Computed values

| Formula | Case | Theory | Remark | Adsorption energy for molecular (undissociated) adsorption, negative if favorable [eV] |
|---|---|---|---|---|
| amorphous SiO2 with 4.1 OH per nm² | MoO2Cl2 adsorbed on a full inhibitor layer of butyltrihydroxysilane (bound by Si(nBu)(OH)3 + H* → SiC4H11O2* + H2O; 2.8 per nm²), less one molecule per cell,, 1.45 nm² cell | rev-vdW-DF2//r2SCAN+rVV10 | not checked against measurements; one patch of a glass that a learned potential made; the slab has a lower form | -0.76 |
| clean Ru(0001) | (1-ethyl-1,4-cyclohexadiene)(ethylbenzene)ruthenium adsorbed on a full inhibitor layer of 3-hexyne (bound by hexyne → C6H9* + ½ H2; 3.2 per nm²), 1.57 nm² of surface per supercell | r2SCAN+rVV10 | not checked against measurements | -0.80 |
| clean W(110) | HCOOH adsorbed, 1.13 nm² of surface per supercell | r2SCAN+rVV10 | - | -2.10 |
| amorphous Si3N4 with 4.3 NH2 and 4.3 NH per 100 Å² of surface | Mo(CO)6 adsorbed on a full inhibitor layer of benzenethiol (bound by PhSH + NH2* → C6H5S* + NH3; 3.4 per nm²), less one molecule per cell,, 1.16 nm² of surface per supercell | optB88-vdW//r2SCAN+rVV10 | not checked against measurements; one patch of a glass that a learned potential made; the slab has a lower form | -0.67 |
| amorphous HfO2 with 6.7 OH/nm² | MoCl5 adsorbed on a full inhibitor layer of aniline (bound by aniline + OH* → C6H6N* + H2O; 4.2 per nm²), less one molecule per cell,, 1.19 nm² of surface per supercell | HSE06-D3(BJ)//r2SCAN+rVV10 | not checked against measurements; includes a rearrangement of the surface; one patch of a glass that a learned potential made | -1.98 |
| amorphous Al2O3 with 7.2 OH/nm² | H2 adsorbed on a full inhibitor layer of methanethiol (bound by MeSH + OH* → CH3S* + H2O; 4.5 per nm²), 1.11 nm² of surface per supercell | r2SCAN+rVV10 | this method missed its lab check on layers' densities and losses; one patch of a glass that a learned potential made; the slab has a lower form | -0.09 |